Computed values

Formula	Space group	Functional	Remark	Highest optical phonon frequency at Γ [1/cm]
RuPd2Si4	R-3m	MACE-MPA-0 (machine-learned potential)	without LO-TO splitting	352
Mn2CoPt2Fe3	Amm2	PET-OMat-S (machine-learned potential)	without LO-TO splitting	268
Rb2Sb2SSe3	P1	GGA-PBEsol	without LO-TO splitting	318
BaAg2Ga	R-3m	PET-OMAD-S (machine-learned potential)	without LO-TO splitting	162
Ru2PtAl4	R-3m	HSE	without LO-TO splitting	364
TiWMn4	P-3m1	GGA-PBEsol	without LO-TO splitting	352
Mg3HgZn3O7	R3m	SevenNet-0 (machine-learned potential)	without LO-TO splitting	588
CrCo2Sn	Fm-3m	r²SCAN	without LO-TO splitting	245
NbMoSe4	Pm	rVV10	without LO-TO splitting	285
CuV3O8	C2/m	GGA-PBEsol	without LO-TO splitting	923
FePbGe	Ima2	MACE-MPA-0 (machine-learned potential)	without LO-TO splitting	164
Co2CuAl4	I4/mmm	PET-OMat-S (machine-learned potential)	without LO-TO splitting	296